Calculated properties

crystal & space group & case & functional & result \\
\hline
zinc-blende aluminum arsenide & F-43m & (110) surface, 8.0 Å film & DFT-r2SCAN & mean NN distance 2.432 Å; separation of the film's two opposite outermost atomic planes 6.484 Å; minimum atomic pair distance r_min 2.422 Å \\
Sr3Hg2 & P4/mbm & (100) surface, 9.1 Å film & DFT-PBE & mean NN distance 3.333 Å; separation of the film's two opposite outermost atomic planes 7.292 Å; minimum atomic pair distance r_min 3.293 Å \\
ZrTiO4 & I-4m2 & (100) surface, 5.8 Å film & DFT (LDA) & mean NN distance 1.884 Å; separation of the film's two opposite outermost atomic planes 4.824 Å; minimum atomic pair distance r_min 1.742 Å \\
Ag2CO3 (silver carbonate) & P21/m & (001) surface, 9.8 Å film & DFT-PBEsol & mean NN distance 1.562 Å; separation of the film's two opposite outermost atomic planes 8.713 Å; minimum atomic pair distance r_min 1.275 Å \\
CdI2-type iron(II) iodide & - & nanosheet, 2 layers & rev-vdW-DF2 & mean NN distance 2.803 Å; distance between the outermost atomic planes 9.977 Å; average layer spacing d_avg 6.732 Å \\
HfPtGe2 & Pmn21 & (100) surface, 3.8 Å film & DFT-PBEsol & mean NN distance 2.530 Å; separation of the film's two opposite outermost atomic planes 2.237 Å; minimum atomic pair distance r_min 2.464 Å \\
In2AlP2Sb & Imm2 & (010) surface, 4.2 Å film & DFT-PBEsol & mean NN distance 2.465 Å; separation of the film's two opposite outermost atomic planes 5.374 Å; minimum atomic pair distance r_min 2.375 Å \\
Al5InSb6 & P31m & (10-10) surface, 13.1 Å film & DFT (LDA) & mean NN distance 2.648 Å; separation of the film's two opposite outermost atomic planes 11.68 Å; minimum atomic pair distance r_min 2.606 Å \\